Task: estimate the one-shot HSE06 on r²SCAN+rVV10 orbitals and geometries result for a free-standing (101) film of 6 cation layers cut from tetragonal (P42/nmc) ZrO2 (indexed on a 3.6 × 3.6 × 5.2 Å cell, bare, doped with 1 Hf for Zr per 45 Å² cell, dopants in the middle layers) (remark: not checked against measurements; the k-mesh can miss a band edge).
Answer: IP (average of both sides) 7.88 eV, electron affinity E_vac − EC (avg. of both sides) 2.42 eV and calculated band gap (counting any surface states) 5.46 eV